| Compound | Case | Functional | Remark | C_Q(¹⁷O) [MHz] | η (EFG) |
|---|---|---|---|---|---|
| amorphous InGaZnO4 of low density (5.24 g/cm³) | O atom (bonded to 1 In, 1 Ga and 1 Zn; to 1 In, 1 Ga and 2 Zn without the defect; 2.91 Å from the defect) at an O vacancy holding one H (charge +1; as H on metal; the missing O was bonded to 2 Ga and 2 Zn; nearest metals Ga at 1.8 Å, Ga at 1.9 Å, Zn at 2.6 Å, Zn at 3.3 Å and Zn at 3.6 Å) | r²SCAN | such values missed their lab check; a learned potential made the glass | 3.98 | 0.49 |